First-principles data

DFT (r2SCAN) run on tetragonal Ga2Ir2Gd [I4/mmm] finished: net magnetic moment = 1.4 μB/atom
DFT (PBEsol) run on tetragonal MnLa2O2 [I4/mmm] (remark: not the ground state) finished: net magnetic moment = 0.8 μB/atom
DFT (LDA) run on cubic SnRuMn2 [F-43m] (remark: doubtful) finished: net magnetic moment = 0.5 μB/atom
DFT (r2SCAN) run on rhombohedral FeFrF6 [R-3m] finished: net magnetic moment = 0.4 μB/atom